Within r2SCAN+rVV10, Ge2SeTe (space group Pmc2_1) is found to have a calculated minimum direct energy gap of 0.905 eV.
Within r2SCAN+rVV10, Ni substituting for Al in Al2O3 (space group Pbcn) (1 in 16) is found to have a substitution energy E_sub of 5.8 eV.
Within r2SCAN meta-GGA, a thin (100)-oriented layer of InCaN (thickness ≈ 11 Å, indices referred to the ordered cell, Hg substituted for the outermost In) is found to have a density of electronic states g(E) within roughly 0.2 eV on either side of the Fermi level of 0.426 states/eV per atom.
Within DFT (PBEsol), oxygen-site fluorine (4-fold site) in ScRbSe2O6 (space group P6_3mc) (1 of 24 replaced) is found to have a substitution energy E_sub of -0.3 eV.
Within PET-MAD-S 1.6 (machine-learned potential), PdSrP (space group P6_3/mmc) is found to have an atomic volume of 22 A^3/atom.
Within r2SCAN+D3(BJ), TiHfSe3Te (space group P3m1) (remark: doubtful) is found to have a density of electronic states g(E) within roughly 0.4 eV on either side of the Fermi level of 0.340 states/eV per atom.
Within SevenNet-l3i5 (machine-learned potential), Ti4SnTe8 (space group F-43m) is found to have a VRH shear modulus G of 9.48 GPa, an E_VRH of 24.95 GPa, a C11 of 30.43 GPa, a C12 of 18.79 GPa, a C44 of 13.14 GPa and a νH of 0.317.
A neutral vanadium-site vacancy (5-fold site) in NbVO4 (space group Cm) (36-atom cell, chemical potentials of the pure elements) was studied in DFT (PBEsol), where its ΔEf equals 2.2 eV.
Tellurium-site phosphorus in ZnRb2Te2 (space group Ibam) (1 of 12 replaced) was studied in HSE06 hybrid DFT, where its calculated widest DOS gap near the Fermi level EF equals 1.355 eV, its calculated energy of the lowest unoccupied state relative to the highest occupied state equals 1.329 eV, its net magnetic moment of the simulation cell (spin only) equals 1 Bohr magnetons and its largest single-site spin moment (m_max) equals 0.466 Bohr magnetons.
Within rMS-RPBEl, the (110) face of ZnRhSc2 (space group P4/mmm) (9.1 Å slab) is found to have a WF of 3.6 eV.
Within r2SCAN meta-GGA, the (110) face of RhW (space group P4/mmm) (7.7 Å slab) is found to have a density of electronic states g(E) within roughly 0.2 eV on either side of the Fermi level of 0.988 states/eV per atom.
Hafnium-site ruthenium (6-fold site) in Hf3Ge2 (space group P4/mbm) (1 of 18 replaced) was studied in PET-OMat-S (machine-learned potential), where its substitution energy E_sub equals 1.4 eV.